{"formula": "dimerized Si(100) (2×1) with a single Cl chemisorbed on every dimer atom", "case": "one impact of a neutral 5 eV Cl atom, incident along the surface normal, on a trajectory passing 1.91 Å from the Si atom 1.2 Å below the top and 0.14 Å from the Si atom 2.5 Å below the top, substrate at 0 K", "xc": "r²SCAN molecular dynamics", "remark": "not checked against measurements; one trajectory, not a mean", "relaxed depth of the Cl that stays below the host's highest atom, negative above it [Å]": -0.9, "count of broken slab bonds among the remaining atoms after relaxation": 1, "number of bonds created between the surviving slab atoms after relaxation": 0.00}